DFT results

Formula; Space group; Case; Method; Result
ScHfIrPd; F-43m; (110) surface, 6.9 Å film; MVS; WF 4.01 eV
NiAu5Cu6 (010) surface; Cmmm; 17.5 Å film; MACE-MPA-0 (machine-learned potential); E_surf 0.97 J/m^2